Calculated properties

HISS gives a Si vacancy close to the SiO₂/strained Si₀.₇₅Ge₀.₂₅(001) interface (in-plane lattice constant of Si) (distance into Si₀.₇₅Ge₀.₂₅ from interface 1: 0.9 Å, first coordination shell of 2 O and 2 Si) (remark: one site in one model; one charge is only metastable; the defect moves or rebonds away from this site; includes a wider rearrangement of the stack; its rebonding leaves an atom further out short of a bond; the same calculation in HSE06 missed its lab check) a (-1/-2) charge transition level above the VBM of Si₀.₇₅Ge₀.₂₅ of 1.26 eV.